Calculated properties

When one impact of a neutral 25 eV Ar atom on β-Si3N4(0001) covered with OH (6.0 nm⁻²) and NH (6.0 nm⁻²) (normal incidence, trajectory passing 1.51 Å from a H atom 1.1 Å above the top and 0.44 Å from a H atom 0.5 Å above the top, slab at 0 K, depth measured down from the host's highest atom, negative above it) is calculated with r2SCAN molecular dynamics (remark: one trajectory, not a mean), the total kinetic energy of the slab atoms after 39.9 fs is 8.54 eV, the total kinetic energy of the slab atoms after 59.6 fs is 6.59 eV, the total kinetic energy of the slab atoms after 94 fs is 5.62 eV, the total kinetic energy of the slab atoms after 122.6 fs is 8.31 eV, the total kinetic energy of the slab atoms after 149.9 fs is 7.47 eV and the total kinetic energy of the slab atoms after 177.1 fs is 6.85 eV.
We ran DFT-r2SCAN on an O atom (bonded to 1 In, 1 Ga and 1 Zn; 3.19 Å from the defect) at an O vacancy holding one H (charge -1; as H on metal; the missing O was bonded to 2 In, 1 Ga and 1 Zn; nearest metals Ga at 2.1 Å, In at 2.2 Å, Zn at 2.2 Å, In at 2.4 Å and Zn at 3.2 Å) in amorphous 1:3:2 indium-gallium-zinc oxide (remark: not checked against measurements; a learned potential made the glass; it may ionize in a larger cell; metals trap two of the electrons, and in HSE06 such forms are almost never as stable as charge +1; without the cell's charged background, about 0.2 eV higher per unit of positive charge; with the core hole its sign may differ) and found that its O 1s binding energy shift in the initial-state approximation, relative to the O mean in the pristine film is -0.52 eV and its initial-state O 1s core-level binding energy shift relative to the same atom in the defect-free structure is -0.18 eV.